Simulation summary

r2SCAN+rVV10 run on non-crystalline SiO₂ with 4.1 surface OH groups per square nanometer, reaction O-H* + Ru(EtCp)2 → O-Ru(EtCp)* + EtCpH (Ru(EtCp)2 = bis(ethylcyclopentadienyl)ruthenium) at a full inhibitor layer of dichlorodimethylsilane (bound by SiMe2Cl2 + H* → SiC2H6Cl* + HCl; 2.8 per nm²), less one molecule per cell,, 1.45 nm² cell (remark: one patch of a glass that a learned potential made; the slab has a lower form) finished: H–C distance between the reacting atoms in the transition state = 1.15 Å, Ru–O distance between the reacting atoms in the transition state = 2.79 Å, O–H distance between the reacting atoms in the transition state = 1.67 Å, shortest of 5 reacting Ru–C distances in the TS geometry = 2.19 Å, longest reacting Ru–C bond distance in the transition-state structure, of 5 = 2.44 Å